r²SCAN+SOC gives tetragonal BaCuGaSn₂ in #107 an enthalpy of formation of -0.45 eV atom⁻¹.
hybrid DFT (HSE06) predicts that monoclinic GaNbO₄ in #12 (remark: doubtful: it includes the strain energy of another functional's geometry) has an enthalpy of formation of -2.49 eV atom⁻¹.
PET-OMAD-S (machine-learned potential) gives tetragonal HfZrZnIn in #99 an enthalpy of formation of -0.29 eV atom⁻¹.
DFT (r2SCAN) gives GaAlSSe2 in Cc an enthalpy of formation of -0.92 eV atom⁻¹.